Computed values

We ran OFR2 on La2NiCu (P4/mmm) (remark: doubtful: it includes the strain energy of another functional's geometry) and found that its energy relative to the P21/m phase is 77.03 meV atom⁻¹.